{"compound": "Pb2ZrTiO6 (lead zirconate titanate 50/50)", "space_group": "R3m", "system": "Au at an interstitial site (Au(i))", "method": "DFT-r2SCAN", "Q_Bader(Au), q = +5 [e]": 1.03, "Q_Bader(Au), q = +3 [e]": 0.99, "Q_Bader(Au), q = +1 [e]": 0.27, "Q_Bader(Au), q = -1 [e]": -0.44}
{"compound": "wurtzite cadmium(II) selenide", "system": "Au at an interstitial site (Au(i))", "method": "r2SCAN+rVV10", "Q_Bader(Au), q = +1 [e]": -0.08}